Calculated properties

Calculations on N4Tb5Y [Cm] with r²SCAN (remark: 4f moments left out) yield a total magnetic moment per atom of 0.00 μB/atom.
Calculations on K3Na2AlGe2S8 [P1] with r²SCAN yield a bulk modulus B_0 of 18 GPa.
With r²SCAN, we obtain for Ac2Be2O5 [C2/c] a static dielectric constant κ of 33.5.
Calculations on MgNiPdO4 [P2/m] with r2SCAN+U yield an average volume per atom of 10.8 A^3/atom.